DFT results

Task: estimate the r2SCAN+SOC result for Ta4N3 in I4/mmm.
Answer: volume 12 Å³/atom

Task: estimate the r2SCAN result for RuSi in Cmcm.
Answer: volume 15 Å³/atom

Task: estimate the r2SCAN+D3(BJ)-ATM result for LuSbO4 in I41/a, No. 88.
Answer: volume 12 Å³/atom

Q: What does r2SCAN give for ordered AgAl0.5In0.5 in R3m, No. 160?
A: The volume is 20 Å³/atom.

Task: estimate the rev-vdW-DF2 result for PdPt2Al3 in P4/mmm, No. 123.
Answer: volume 14 Å³/atom

Q: What does WC give for BaAuZn2Si in I4mm, No. 107?
A: The volume is 21 Å³/atom.

Q: What does PBEsol give for GaFeN8 in P-1, No. 2?
A: The volume is 8 Å³/atom.

Task: estimate the r2SCAN result for Hf3Si3N8 in R-3m, No. 166.
Answer: volume 11 Å³/atom

Task: estimate the PBEsol result for Ga4In2PSb5 in P3m1, No. 156 (under biaxial strain of -2.4% in the (11-20) plane).
Answer: volume 28 Å³/atom

Q: What does HSE06 give for ordered CuIn0.5Al0.5SSe in C2, No. 5?
A: The volume is 22 Å³/atom.

Task: estimate the PBEsol result for Mg2PH in R-3m, No. 166.
Answer: volume 20 Å³/atom

Q: What does r2SCAN give for C3Si5Ge8 in R3m?
A: The volume is 18 Å³/atom.

Task: estimate the WC result for TaNi in P4/mmm, No. 123.
Answer: volume 14 Å³/atom

Task: estimate the PET-MAD-S 1.6 (machine-learned potential) result for Ti4SiC3 in Pm-3m, No. 221.
Answer: volume 12 Å³/atom

Q: What does PBEsol give for MgHfN2 in R-3m, No. 166 (7.5 GPa)?
A: The volume is 11 Å³/atom.

Task: estimate the r2SCAN result for ordered Cs0.5Rb0.5YO2 in P-6m2, No. 187.
Answer: volume 18 Å³/atom

Task: estimate the r2SCAN result for RbLiHgF6 in P312, No. 149.
Answer: volume 17 Å³/atom

Q: What does BLYP give for CaO2 in Pna21, No. 33?
A: The volume is 13 Å³/atom.

Q: What does MS0 give for HfTaW2C4 in Cmmm, No. 65?
A: The volume is 11 Å³/atom.

Task: estimate the PET-OMat-S (machine-learned potential) result for In6TeS12 in R-3, No. 148 (remark: doubtful: it relaxed to a cell whose proportions differ from the given one's by over 8%).
Answer: volume 26 Å³/atom

Q: What does HSE06 give for NbHfAl in Imma, No. 74?
A: The volume is 19 Å³/atom.

Task: estimate the PBEsol result for In2Al5As4Sb3 in R3m, No. 160.
Answer: volume 27 Å³/atom

Q: What does PBEsol give for Zn2SSe in P-4m2 (at 4.5 GPa)?
A: The volume is 20 Å³/atom.

Q: What does rVV10 give for ReMoS4 in Amm2, No. 38?
A: The volume is 19 Å³/atom.